DFT results

## Ce2Te4O11 (C2/c)
r2SCAN+U shifted to the HSE06 gap results
refractive index in the long-wavelength limit: 2.01
high-frequency dielectric constant: 4.04
index of refraction at 589 nm: 2.06
static electronic birefringence: 0.197
birefringence Δn at 589 nm: 0.214
reciprocal dispersive power: 30

## SrCa2Zn2 (Cmmm)
r2SCAN meta-GGA results
principal EFG component Vzz at the Sr site: -2.32 ×10²¹ V/m²
asymmetry parameter of the electric field gradient at Sr: 0.41
Sr quadrupolar coupling magnitude: 17.1 MHz
highest Sr NQR frequency: 2.81 MHz
principal EFG component Vzz at the Ca site: 1.38 ×10²¹ V/m²
asymmetry parameter of the electric field gradient at Ca: 0.08

## La6Pt13Al4 (Im-3m)
r2SCAN meta-GGA results
average atomic basin volume of lanthanum from Bader analysis: 19.8 Å³
average atomic basin volume of platinum from Bader analysis: 24.0 Å³
average atomic basin volume of aluminum from Bader analysis: 7.7 Å³

## BaW2O6 (C2/m)
r2SCAN+U results
average Bader charge of Ba: 1.71 e
average Bader charge of W: 2.84 e
average Bader charge of O: -1.23 e